{"compound": "InGaZnO4 with an amorphous structure", "system": "In atom (with a share of the trapped electrons; neighbours O at 2.08, 2.19, 2.27 and 2.47 Å; nearest metal In at 2.82 Å; 1.87 Å from the defect) at an O vacancy (charge 0; the missing O was bonded to 3 In and 1 Ga; nearest metals In at 1.9 Å, In at 2.0 Å, In at 2.5 Å, Ga at 2.5 Å and Ga at 2.9 Å)", "method": "DFT (r2SCAN)", "remark": "not checked against measurements; a learned potential made the glass; with the core hole its sign may differ", "ΔEB(In 1s, initial state) with respect to the pristine-film In average [eV]": 0.14, "initial-state In 1s core-level binding energy shift relative to the same atom in the defect-free structure [eV]": -0.27}
{"compound": "amorphous oxide with a metal composition of In:Ga:Zn = 10:1:1", "system": "In atom (bonded to 6 O; 3.80 Å from the defect) at an O vacancy (charge +2; the missing O was bonded to 3 In and 1 Zn; nearest metals Zn at 2.1 Å, In at 2.2 Å, In at 2.3 Å, In at 2.3 Å and Ga at 3.4 Å)", "method": "DFT (r2SCAN)", "remark": "not checked against measurements; a learned potential made the glass; without the cell's charged background, about 0.2 eV higher per unit of positive charge; with the core hole its sign may differ", "ΔEB(In 1s, initial state) with respect to the pristine-film In average [eV]": 0.13, "initial-state In 1s core-level binding energy shift relative to the same atom in the defect-free structure [eV]": 0.09}
{"compound": "amorphous oxide with a metal composition of In:Ga:Zn = 4:2:3", "system": "In atom (bonded to 5 O; to 6 O without the defect; 2.56 Å from the defect) at an O vacancy holding two H (charge +2; as one H on metal and a hydroxyl; the missing O was bonded to 4 In; nearest metals In at 2.1 Å, In at 2.3 Å, In at 2.6 Å, In at 2.6 Å and In at 3.3 Å)", "method": "DFT (r2SCAN)", "remark": "not checked against measurements; a learned potential made the glass; without the cell's charged background, about 0.2 eV higher per unit of positive charge; with the core hole its sign may differ", "ΔEB(In 1s, initial state) with respect to the pristine-film In average [eV]": 0.20, "initial-state In 1s core-level binding energy shift relative to the same atom in the defect-free structure [eV]": 0.67}
{"compound": "amorphous In-Ga-O with In:Ga = 3:1", "system": "In atom (bonded to 5 O; 3.19 Å from the defect) at an O vacancy (charge +2; the missing O was bonded to 2 In and 1 Ga; nearest metals In at 2.4 Å, In at 2.5 Å, Ga at 3.0 Å, In at 3.2 Å and Ga at 3.4 Å)", "method": "DFT (r2SCAN)", "remark": "not checked against measurements; a learned potential made the glass; without the cell's charged background, about 0.2 eV higher per unit of positive charge; with the core hole its sign may differ", "ΔEB(In 1s, initial state) with respect to the pristine-film In average [eV]": 0.05, "initial-state In 1s core-level binding energy shift relative to the same atom in the defect-free structure [eV]": 0.10}
{"compound": "amorphous oxide with a metal composition of In:Ga:Zn = 2:1:1", "system": "In atom (bonded to 5 O; 3.45 Å from the defect) at interstitial H (charge -1; as H on metal; nearest metals In at 1.8 Å, Ga at 2.4 Å, In at 2.6 Å, In at 3.2 Å and Zn at 3.4 Å)", "method": "DFT (r2SCAN)", "remark": "not checked against measurements; a learned potential made the glass; usually not the lowest form at this charge; includes a lasting rearrangement of the glass; without the cell's charged background, about 0.2 eV higher per unit of positive charge; with the core hole its sign may differ", "ΔEB(In 1s, initial state) with respect to the pristine-film In average [eV]": -0.28, "initial-state In 1s core-level binding energy shift relative to the same atom in the defect-free structure [eV]": -0.07}